Relaxed structures from a DFT study of atomic Cl adsorbed on Al-terminated Al3Ti(110) precovered with 10.7 C per nm²

They can include metastable forms and reference structures, such as a clean host or a free molecule. Learned potentials proposed many of the starting structures, and made any amorphous part.

A slab (Al66C15ClTi18), relaxed in rev-vdW-DF2 with the first 48 atoms held:
100
Lattice="10.842 0 0 -2.7105 12.9145 0 0 0 25" pbc="T T F"
Al 1.355 2.152 6
Al 4.066 2.152 6
Al 6.776 2.152 6
Al 9.487 2.152 6
Al -1.355 6.457 6
Al 1.355 6.457 6
Al 4.066 6.457 6
Al 6.776 6.457 6
Al -1.355 10.762 6
Al 1.355 10.762 6
Al 4.066 10.762 6
Al 6.776 10.762 6
Al 0 0 7.355
Ti 2.711 0 7.355
Al 5.421 0 7.355
Ti 8.132 0 7.355
Ti 0 4.305 7.355
Al 2.71 4.305 7.355
Ti 5.421 4.305 7.355
Al 8.132 4.305 7.355
Al 0 8.61 7.355
Ti 2.711 8.61 7.355
Al 5.421 8.61 7.355
Ti 8.131 8.61 7.355
Al 1.355 2.152 8.71
Al 4.066 2.152 8.71
Al 6.776 2.152 8.71
Al 9.487 2.152 8.71
Al -1.355 6.457 8.71
Al 1.355 6.457 8.71
Al 4.066 6.457 8.71
Al 6.776 6.457 8.71
Al -1.355 10.762 8.71
Al 1.355 10.762 8.71
Al 4.066 10.762 8.71
Al 6.776 10.762 8.71
Ti 0 0 10.066
Al 2.711 0 10.066
Ti 5.421 0 10.066
Al 8.132 0 10.066
Al 0 4.305 10.066
Ti 2.71 4.305 10.066
Al 5.421 4.305 10.066
Ti 8.132 4.305 10.066
Ti 0 8.61 10.066
Al 2.711 8.61 10.066
Ti 5.421 8.61 10.066
Al 8.131 8.61 10.066
Al 6.663 2.075 11.304
Al 4.074 2.25 11.315
Al -1.464 10.778 11.317
Al 6.662 10.821 11.319
Al 9.408 6.509 11.369
Al 1.256 10.758 11.384
Al 3.987 10.757 11.386
Al 1.446 2.052 11.495
Al 9.391 2.089 11.51
Al 1.296 6.368 11.522
Al 6.667 6.51 11.52
Al 3.991 6.582 11.53
C 9.467 4.215 11.608
Al 4.842 0.041 12.598
Ti 5.713 4.199 12.724
Al -0.216 8.603 12.724
Al 2.716 4.318 12.841
Ti 8.029 8.909 12.781
Ti 5.011 12.802 12.802
C 3.232 1.26 12.902
Al 7.719 12.815 12.919
Al 5.23 8.715 13.03
Ti 0.06 3.9 13.11
C 9.137 7.195 13.217
Ti 2.555 9.214 13.197
Al 8.361 4.705 13.332
C -1.382 10.32 13.326
Ti -0.428 12.335 13.271
C 9.1 1.355 13.438
C 1.166 5.498 13.537
C 3.835 7.405 13.502
C 4.35 10.586 13.514
C 1.421 11.223 13.534
C 6.654 5.731 13.628
Al 7.376 2.224 13.964
C 4.223 4.057 14.099
C 6.072 0.704 14.193
Al 1.868 1.967 14.191
Al 4.589 2.121 14.208
C 6.764 8.83 14.303
Al 4.824 5.93 14.428
Al -0.325 6.581 14.443
Al 2.235 6.879 14.432
C 0.913 8.319 14.439
Al 6.204 10.698 14.4
C 0.85 0.253 14.53
Al 7.628 7.129 14.591
Al 3.089 11.678 14.586
Al 0.23 10.13 14.794
Al 10.303 1.752 14.941
Al -2.177 11.25 15.112
Cl 9.061 6.654 16.356

A slab (Al66C15ClTi18), relaxed in rev-vdW-DF2 with the first 48 atoms held:
100
Lattice="10.842 0 0 -2.7105 12.9145 0 0 0 25" pbc="T T F"
Al 1.355 2.152 6
Al 4.066 2.152 6
Al 6.776 2.152 6
Al 9.487 2.152 6
Al -1.355 6.457 6
Al 1.355 6.457 6
Al 4.066 6.457 6
Al 6.776 6.457 6
Al -1.355 10.762 6
Al 1.355 10.762 6
Al 4.066 10.762 6
Al 6.776 10.762 6
Al 0 0 7.355
Ti 2.711 0 7.355
Al 5.421 0 7.355
Ti 8.132 0 7.355
Ti 0 4.305 7.355
Al 2.71 4.305 7.355
Ti 5.421 4.305 7.355
Al 8.132 4.305 7.355
Al 0 8.61 7.355
Ti 2.711 8.61 7.355
Al 5.421 8.61 7.355
Ti 8.131 8.61 7.355
Al 1.355 2.152 8.71
Al 4.066 2.152 8.71
Al 6.776 2.152 8.71
Al 9.487 2.152 8.71
Al -1.355 6.457 8.71
Al 1.355 6.457 8.71
Al 4.066 6.457 8.71
Al 6.776 6.457 8.71
Al -1.355 10.762 8.71
Al 1.355 10.762 8.71
Al 4.066 10.762 8.71
Al 6.776 10.762 8.71
Ti 0 0 10.066
Al 2.711 0 10.066
Ti 5.421 0 10.066
Al 8.132 0 10.066
Al 0 4.305 10.066
Ti 2.71 4.305 10.066
Al 5.421 4.305 10.066
Ti 8.132 4.305 10.066
Ti 0 8.61 10.066
Al 2.711 8.61 10.066
Ti 5.421 8.61 10.066
Al 8.131 8.61 10.066
Al 6.664 2.067 11.308
Al 4.069 2.243 11.326
Al -1.455 10.769 11.303
Al 6.666 10.826 11.321
Al 9.406 6.477 11.368
Al 1.277 10.765 11.389
Al 3.994 10.781 11.398
Al 1.426 2.065 11.483
Al 9.38 2.101 11.516
Al 1.307 6.349 11.508
Al 6.667 6.526 11.494
Al 3.995 6.596 11.541
C 9.447 4.229 11.635
Al 4.881 0.063 12.617
Ti 5.728 4.205 12.706
Al -0.2 8.605 12.729
Al 2.733 4.294 12.848
Ti 8.044 8.923 12.76
Ti 5.066 12.841 12.811
Al 7.76 12.875 12.86
C 3.277 1.283 12.978
Al 5.253 8.725 13.044
Ti 0.033 3.848 13.14
C 9.156 7.255 13.193
Ti 2.577 9.206 13.188
Ti -0.405 12.367 13.201
C -1.335 10.311 13.308
Al 8.367 4.719 13.422
C 9.188 1.467 13.469
C 1.177 5.466 13.488
C 6.668 5.779 13.525
C 3.851 7.408 13.522
C 4.362 10.591 13.51
C 1.447 11.24 13.537
Al 7.411 2.247 13.969
C 4.259 4.081 14.108
C 6.114 0.724 14.214
Al 1.838 1.948 14.213
Al 4.627 2.148 14.233
C 6.796 8.868 14.313
Al 4.872 5.95 14.409
Al -0.354 6.503 14.387
Al 2.224 6.856 14.393
C 0.92 8.299 14.435
Al 6.2 10.724 14.399
C 0.886 0.181 14.503
Al 7.635 7.132 14.581
Al 3.121 11.694 14.583
Al 0.261 10.127 14.77
Al 10.299 1.477 15.087
Al -2.143 11.185 15.052
Cl 9.38 1.595 17.005

A slab (Al66C15ClTi18), relaxed in rev-vdW-DF2 with the first 48 atoms held:
100
Lattice="10.842 0 0 -2.7105 12.9145 0 0 0 25" pbc="T T F"
Al 1.355 2.152 6
Al 4.066 2.152 6
Al 6.776 2.152 6
Al 9.487 2.152 6
Al -1.355 6.457 6
Al 1.355 6.457 6
Al 4.066 6.457 6
Al 6.776 6.457 6
Al -1.355 10.762 6
Al 1.355 10.762 6
Al 4.066 10.762 6
Al 6.776 10.762 6
Al 0 0 7.355
Ti 2.711 0 7.355
Al 5.421 0 7.355
Ti 8.132 0 7.355
Ti 0 4.305 7.355
Al 2.71 4.305 7.355
Ti 5.421 4.305 7.355
Al 8.132 4.305 7.355
Al 0 8.61 7.355
Ti 2.711 8.61 7.355
Al 5.421 8.61 7.355
Ti 8.131 8.61 7.355
Al 1.355 2.152 8.71
Al 4.066 2.152 8.71
Al 6.776 2.152 8.71
Al 9.487 2.152 8.71
Al -1.355 6.457 8.71
Al 1.355 6.457 8.71
Al 4.066 6.457 8.71
Al 6.776 6.457 8.71
Al -1.355 10.762 8.71
Al 1.355 10.762 8.71
Al 4.066 10.762 8.71
Al 6.776 10.762 8.71
Ti 0 0 10.066
Al 2.711 0 10.066
Ti 5.421 0 10.066
Al 8.132 0 10.066
Al 0 4.305 10.066
Ti 2.71 4.305 10.066
Al 5.421 4.305 10.066
Ti 8.132 4.305 10.066
Ti 0 8.61 10.066
Al 2.711 8.61 10.066
Ti 5.421 8.61 10.066
Al 8.131 8.61 10.066
Al 1.303 2.087 11.323
Al 6.722 2.07 11.342
Al -1.289 10.758 11.3
Al 6.763 10.768 11.283
Al 3.934 2.138 11.444
Al 1.389 10.835 11.382
Al 4.109 10.841 11.357
Al 9.485 2.021 11.495
Al 1.349 6.315 11.45
Al 6.685 6.493 11.462
Al 9.387 6.457 11.531
C 9.418 4.218 11.562
Al 4.015 6.661 11.557
Ti 5.543 4.137 12.718
Al 5.22 0.279 12.813
Al 0.135 8.252 12.849
Ti 5.258 12.855 12.826
Ti 0.156 3.968 12.899
Ti 8.344 9.034 12.888
Ti -0.102 12.616 12.901
Al 8.001 12.586 12.873
Al 5.397 8.735 12.978
Al 2.767 4.426 13.077
Ti 2.779 9.259 13.067
C 6.728 2.574 13.329
Al 8.128 4.093 13.35
C 3.714 1.425 13.442
C 6.773 5.662 13.359
C 4.544 10.6 13.379
C -1.443 10.792 13.361
C 1.591 11.45 13.392
C 1.207 5.666 13.482
C -1.45 7.238 13.467
C 3.919 7.471 13.523
Al 1.958 2.086 14.064
C 6.912 8.85 14.249
C 4.287 4.321 14.331
Al 5.022 6.103 14.38
Al 2.194 7.06 14.416
Al 7.652 7.052 14.396
C 1.295 8.768 14.387
Al 6.4 10.737 14.388
C 0.717 0.667 14.468
Al 9.874 1.823 14.451
C 9.732 3.871 14.483
Al -0.536 5.816 14.529
Al 0.29 10.413 14.541
Al 3.293 11.554 14.556
Al 4.872 2.489 14.689
Al 7.155 1.385 14.937
Al -1.97 11.737 15.223
Cl 3.085 11.332 16.676

A slab (Al66C15ClTi18), relaxed in rev-vdW-DF2 with the first 48 atoms held:
100
Lattice="10.842 0 0 -2.7105 12.9145 0 0 0 25" pbc="T T F"
Al 1.355 2.152 6
Al 4.066 2.152 6
Al 6.776 2.152 6
Al 9.487 2.152 6
Al -1.355 6.457 6
Al 1.355 6.457 6
Al 4.066 6.457 6
Al 6.776 6.457 6
Al -1.355 10.762 6
Al 1.355 10.762 6
Al 4.066 10.762 6
Al 6.776 10.762 6
Al 0 0 7.355
Ti 2.711 0 7.355
Al 5.421 0 7.355
Ti 8.132 0 7.355
Ti 0 4.305 7.355
Al 2.71 4.305 7.355
Ti 5.421 4.305 7.355
Al 8.132 4.305 7.355
Al 0 8.61 7.355
Ti 2.711 8.61 7.355
Al 5.421 8.61 7.355
Ti 8.131 8.61 7.355
Al 1.355 2.152 8.71
Al 4.066 2.152 8.71
Al 6.776 2.152 8.71
Al 9.487 2.152 8.71
Al -1.355 6.457 8.71
Al 1.355 6.457 8.71
Al 4.066 6.457 8.71
Al 6.776 6.457 8.71
Al -1.355 10.762 8.71
Al 1.355 10.762 8.71
Al 4.066 10.762 8.71
Al 6.776 10.762 8.71
Ti 0 0 10.066
Al 2.711 0 10.066
Ti 5.421 0 10.066
Al 8.132 0 10.066
Al 0 4.305 10.066
Ti 2.71 4.305 10.066
Al 5.421 4.305 10.066
Ti 8.132 4.305 10.066
Ti 0 8.61 10.066
Al 2.711 8.61 10.066
Ti 5.421 8.61 10.066
Al 8.131 8.61 10.066
Al 4.102 2.213 11.326
Al -1.356 10.643 11.306
Al 1.298 10.718 11.261
Al 4.048 10.659 11.32
Al 6.719 10.742 11.257
Al 6.821 2.139 11.398
Al 9.531 2.232 11.378
Al 6.669 6.478 11.414
Al 1.46 2.189 11.454
C 9.438 4.375 11.549
Al 1.305 6.462 11.483
Al 3.974 6.566 11.523
Al 9.4 6.57 11.546
Ti 5.544 4.197 12.727
Al 1.691 12.854 12.661
Al 7.1 12.862 12.708
C 2.965 1.336 12.9
C 8.411 1.413 12.917
Ti 0.133 4.135 12.911
Al -0.099 8.499 12.932
Al 5.323 8.507 12.883
Ti 8.164 9.028 12.946
Ti -1.078 12.673 12.882
Ti 4.367 12.702 12.887
Al 2.735 4.464 12.972
Ti 2.743 9.015 12.958
Al 8.198 4.464 13.251
C 6.634 5.736 13.364
C 1.198 5.727 13.459
C -1.365 10.597 13.501
C 4.022 10.647 13.49
C 3.85 7.314 13.581
C 9.243 7.264 13.563
Al 6.963 2.172 14.119
C 5.67 0.649 14.236
Al 1.571 2.108 14.18
C 4.233 4.08 14.229
C 6.701 8.905 14.221
C 0.248 0.594 14.267
Al 4.234 2.119 14.321
C 1.283 8.874 14.281
Al 0.513 10.666 14.349
Al 5.899 10.68 14.343
Al 9.689 2.115 14.415
C 9.687 4.091 14.505
Al 4.898 5.92 14.535
Al 2.085 7.092 14.546
Al 7.454 7.104 14.504
Al -0.491 5.969 14.625
Al 8.253 11.586 14.93
Al 2.823 11.652 14.913
Cl 6.201 6.396 16.404
